Simulation summary

FeB-type TiSi [Pnma] by SevenNet-0 (machine-learned potential) => volume 15 A^3/atom
Ni2Y2SiTe [R3m] by PBE => calculated electronic band gap 0.4 eV
Bi2Sb2Se3Te3 [Pm] by PBE+D3(BJ) => average distance d_avg from Sb to the 6 nearest atoms 2.987 angstrom
Tl3Pb [P63/mmc] by LDA => unit-cell edge length a 6.741 angstrom, lattice constant c 5.582 angstrom, density ρ 12.40 g/cm^3, mean NN distance 3.359 angstrom, shortest interatomic distance d_min 3.356 angstrom
LuN [Fm-3m] by LDA => unit-cell edge length a 4.662 angstrom, density ρ 12.38 g/cm^3, mean NN distance 2.331 angstrom, average distance d_avg from Lu to the 6 nearest atoms 2.331 angstrom [lab value: a = 4.766 Å (rock-salt), density = 11.6 g/cm³]
Fe2CoNi [P4/mmm] by PBEsol => unit-cell edge length a 2.869 angstrom, lattice constant c 5.334 angstrom, density ρ 8.674 g/cm^3, mean NN distance 2.426 angstrom, average distance d_avg from Fe to the 14 nearest atoms 2.588 angstrom
SnHfSe4, two-dimensional (2D) nanosheet by PW91 => N(E) within ~0.4 eV of EF 0.207 states/eV per atom
SnInNb6 [Pm-3], neutral point defect In_Sn, 32-site supercell by PBEsol => average outward displacement of the defect's nearest neighbors 0.012 angstrom, maximum atomic displacement in the host lattice 0.013 angstrom
CdZnO2 [P-4m2] by PBEsol => bulk modulus B 123 GPa
(11-20) ZnCd2MgS4 surface [P3m1], 6.0 Å thick layer by PBEsol => γ_surf 0.5 J/m^2
(11-20) NiCo2Si6 surface [P-3m1], 3.8 Å thick layer by PBE => work function φ 4.5 eV
ZrTi4N5 [Immm], (001) surface, 7.6 Å film by PET-MAD-S 1.6 (machine-learned potential) => γ_surf 3.0 J/m^2
MnPdTe2 [P-3m1] by LDA => magnetic moment 0.8 μB per atom
Al5GaAs3P3 [Pmm2] by LDA => hole effective mass (harmonic mean over directions) 0.264 m_e, excess enthalpy over a mechanical mixture of Pmm2 GaAl5As6 and Pmm2 GaAl5P6 7.743 meV/atom
Al2Mo3Nb3 [Pmm2] by PBEsol (remark: doubtful) => N(E) within ~0.4 eV of EF 0.820 states/eV per atom
Hf2GeSiO8 [I-4] by r2SCAN+rVV10 => ΔHf -3.2 eV/atom